Calculated properties

Task: estimate the r2SCAN result for Ti4PtN2 (Cmcm).
Answer: unscreened plasma energy of the conduction electrons 3.59 eV, minimum Drude plasma frequency over polarization directions 2.32 eV, lowest plasmon energy 11.63 eV, plasmonic quality factor −ε1/ε2 at 633 nm 0.11, solar absorptance at zero transmittance 42 % and daylight transmission at 10 nm thickness 27 %

Q: What does r2SCAN give for SrAg6Zn6 (Immm)?
A: The unscreened plasma energy of the conduction electrons is 6.03 eV, the minimum Drude plasma frequency over polarization directions is 5.86 eV, the lowest plasmon energy is 8.42 eV, the plasmonic quality factor −ε1/ε2 at 633 nm is 1.5, the solar absorptance at zero transmittance is 21 % and the daylight transmission at 10 nm thickness is 30 %.

Q: What does r2SCAN give for CrCo2Ru (P4/mmm)?
A: The unscreened plasma energy of the conduction electrons is 4.47 eV, the minimum Drude plasma frequency over polarization directions is 4.30 eV, the lowest plasmon energy is 21.90 eV, the solar absorptance at zero transmittance is 35 %, the daylight transmission at 10 nm thickness is 9 % and the bandwidth of hyperbolic dispersion is 0.00 eV.

Task: estimate the r2SCAN result for YbPd2Si (Pnma).
Answer: unscreened plasma energy of the conduction electrons 2.46 eV, minimum Drude plasma frequency over polarization directions 1.91 eV, lowest plasmon energy 15.09 eV, solar absorptance at zero transmittance 45 %, daylight transmission at 10 nm thickness 27 % and bandwidth of hyperbolic dispersion 0.00 eV